[r²SCAN molecular dynamics] Si0.5Ge0.5(100) terminated with OH on the Si and H on the Ge of every mixed Si–Ge dimer, in an alternating arrangement along the row, recoil ejection of Si(OH) from the surface, outward-normal kick to the whole Si(OH) group, 2 Si-Si and 1 Si-Ge bonds to the surface, Si 2.18 Å below the highest atom, 1.22 nm² cell, 0 K, one trajectory, 8.413 eV recoil: peak restoring force F_max on Si(OH) = 4.56 eV/Å, Si(OH) rise at max. force = 0.990 angstrom, angle between the Si(OH) velocity and the surface normal at the moment of escape = 39 °, lateral KE of the ejected Si(OH) as it comes clear = 0.36 eV, kinetic energy of Si(OH) in its center-of-mass frame as it clears the surface = 0.15 eV, slab kinetic energy at the moment of Si(OH) escape = 0.78 eV